Simulation summary

DD-RSH-CAM gives Cu(Si) in tetragonal GeSi3 [P-4m2] (at the 2g position of the ordered alloy, a site surrounded by 2 Si and 2 Ge atoms at 2.38 Å on average) (remark: a charge may not be stable; a further charge may be stable; this method missed its lab check) a lower end of the stable charge-state range of -2 e.